DFT results

NHN adsorbed on the W (110) facet by rev-vdW-DF2 -> closest N(ads)–W(surf) contact 2.02 Å, N–N bond length in the adsorbate 1.46 Å, N–H bond length in the adsorbate 1.03 Å